Calculated properties

Crystal & Space group & Case & Theory & E_strained − E_unstrained [meV/atom] & Average in-plane normal stress (+ tensile, − compressive) [GPa] \\
\hline
ordered Cs0.5Rb0.5H & P4/mmm, No. 123 & +2.4% biaxial strain in the (110) plane, other dimensions held & PBEsol & 2.685 & 0.780 \\